DFT results

Within PBEsol ΔSCF on r2SCAN+rVV10 geometries, a surface Ru atom (bonded to 9 Ru, and to Cl of the adsorbate; 1.2 Å below the adsorbate-free surface's top heavy atom) beside intact adsorbed SiH3Cl on Ru(0001), with a quarter layer of O in hcp hollows (2×2) (coverage 0.99 per nm²) (remark: its lab check passed, but had no case like this; at best metastable, as a reacted form is lower) is found to have an E_B(Ru 3d5/2) (E_F = 0, calibrated to one experimental line) of 279.66 eV and a Ru 3d5/2 chemical shift referenced to the substrate's own Ru 3d5/2 line of -0.34 eV.